First-principles data

Task: estimate the strained cells' stresses (r2SCAN) result for MgZn3Se4 (I-42m).
Answer: longitudinal modulus used as AMSET input 95 GPa